Calculated properties

Formula	Space group	System	Functional	Remark	Result
ordered Ge0.25Si0.75O2	Cmmm	N_O (site 3 of 3), N doping level: 12.5%	PBEsol	-	net spin moment of the cell 1 μB; largest spin moment on one atom 0.553 μB
3C-SiC (110) surface	-	H-terminated 7.7 Å slab	PBE	doubtful: it includes the strain energy of another functional's geometry	surface energy relative to the bulk and H2 molecules -0.162 J/m²
Ta2VC3 (10-10) surface	P-3m1	10.8 Å thick	vdW-DF-C09	-	work function 4.05 eV
Ge2Si	P3m1	V_Si (q = 0) (site 1 of 2), Ge-rich environment, 24 atoms per supercell	r2SCAN	-	defect formation energy 2.65 eV
ReRu3	P63/mmc	-	PBE	-	density of states within about 0.4 eV of the Fermi level 0.718 states/eV per atom
YSc3InN5 (010) surface	Imm2	6.9 Å thick	r2SCAN	-	ionization potential 3.80 eV
LiCu2P2	I4/mmm	P_Li (q = 0), cell size N_atoms = 25	vdW-DF-C09	-	density of states within about 0.4 eV of the Fermi level 0.251 states/eV per atom
GaAl2PAs2	P3m1	ε_biaxial = +1.5%, strain plane (0001) in the ordered-cell basis	WC	-	computed widest gap near the Fermi level 0.786 eV; computed gap between filled and empty levels 0.786 eV
ordered CsYCdTe0.5Se2.5	Amm2	-	PBE	-	energy of formation -1.32 eV per atom
MoReS4	C2/m	sheet, 1-layer	r²SCAN+D3(BJ)-ATM	-	work function 4.63 eV
VSi2	-	(0001) film, approximately 10 Å thick	LDA	doubtful	work function 4.37 eV
K2Te	Fm-3m	Sb_Te, 1 out of 8	HSE06	doubtful	net spin moment of the cell 1 μB